Calculated properties

PBEsol+DMFT run on Y2TaNbSn2 (space group P-4m2), +4.5% shear strain between [110] and [001] finished: calculated E_gap = 0.00 eV
vdW-DF-cx run on Ga2Te2ClBr (space group Cm, #8) finished: calculated smallest direct gap = 1.573 eV
r2SCAN+D3(BJ) run on F (space group Fmmm, #69) finished: mean atomic volume = 13.4 Å³/atom
SevenNet-0 (machine-learned potential) run on Mo3Ti (space group R-3m, #166), -1.5% biaxial strain in the (11-20) plane finished: mean atomic volume = 15.9 Å³/atom
GLLB-SC run on C4H6Cl10Si4 (space group P-1, #2) finished: m_h* (harmonic average over directions) = 2.774 m₀
HSE06 hybrid DFT run on AlKSe2 (space group I4/mcm, #140) finished: calculated E_gap = 3.93 eV
rev-vdW-DF2 run on RbAs4N3O6 (space group P6/mmm), on the lattice of KAs4N3O6 finished: median of the optical transition energies = 6.874 eV
HSE06 hybrid DFT run on cubic NbKO3 finished: calculated E_gap = 2.84 eV
r2SCAN meta-GGA run on AgCuBa4Si6 (space group Fmm2, #42) finished: θ_D from the mean sound velocity = 328.0 K
PET-MAD-S 1.6+D3(BJ) (machine-learned potential) run on TiNAt (space group Pmmn, #59), on the lattice of HfNAt finished: bulk modulus B = 14 GPa
r2SCAN meta-GGA run on TaPt6Pb (space group P4/mmm) finished: E_f = -0.43 eV per atom
SCAN0 run on CH4N2O (space group P21/c, #14) finished: calculated E_gap = 7.20 eV